LAK ΔSCF on r2SCAN geometries run on amorphous InGaZnO4 of low density (5.53 g/cm³), Ga atom (neighbours O at 1.80, 1.81, 1.84 and 1.95 Å; nearest metal Zn at 3.06 Å; 2.32 Å from the defect) at interstitial H (charge +1; as a hydroxyl; nearest metals Ga at 2.3 Å, Zn at 2.6 Å, Zn at 2.9 Å, Zn at 3.6 Å and Zn at 3.6 Å) (remark: not checked against measurements; a learned potential made the glass; includes a lasting rearrangement of the glass; without the cell's charged background, about 0.2 eV higher per unit of positive charge) finished: ΔEB(Ga 2p) with respect to the pristine-film Ga average = -0.09 eV